According to r²SCAN, CuNi15Th16N32 (I4/m) has an elastic shear modulus of 91 GPa and a modulus of elasticity of 234 GPa.
At the r²SCAN+rVV10 level, ZnIn2(P2S6)2 (P2/c) shows an elastic shear modulus of 18 GPa and a modulus of elasticity of 44 GPa.
At the r²SCAN+rVV10 level, tellurium-I shows an elastic shear modulus of 16 GPa and a modulus of elasticity of 39 GPa. In experiments on it, the shear modulus is 15.7 GPa (291 K) and the Young's modulus is 41 GPa.
At the r²SCAN level, Sc5Hf2Cd2B12 (P-3m1) shows an elastic shear modulus of 107 GPa and a modulus of elasticity of 261 GPa.
According to r²SCAN, RhSn<sub>11</sub>Ge<sub>3</sub>SbO<sub>32</sub> (Fmm2) has an elastic shear modulus of 100 GPa and a modulus of elasticity of 260 GPa.
At the r²SCAN+rVV10 level, 2H beta-gallium(II) selenide shows an elastic shear modulus of 20 GPa and a modulus of elasticity of 49 GPa.
According to r²SCAN, yttrium aluminum nitride (Y<sub>8</sub>Al<sub>3</sub>N<sub>6</sub>) (P-3m1) has an elastic shear modulus of 89 GPa and a modulus of elasticity of 216 GPa.
According to PBEsol, orthorhombic Cr2MnC2 (No. 63) has an elastic shear modulus of 152 GPa and a modulus of elasticity of 394 GPa.